DFT results

1. Sc$_{3}$GeTe$_{2}$ in C2/c, (010) surface plane, 12.0 Å film: SOGGA E$_{vac}$ − E$_{F}$ 3.6 eV